First-principles data

We ran GGA-PBEsol on orthorhombic CN (Pnnm, no. 58) ((010)-plane biaxial strain: -3%) and found that its average volume per atom is 5.9 Å^3/atom.

We ran GGA-PBEsol on trigonal Be₃CdSe₆Zn₂ (P3m1, no. 156) and found that its θ_D from elastic constants is 302.4 K.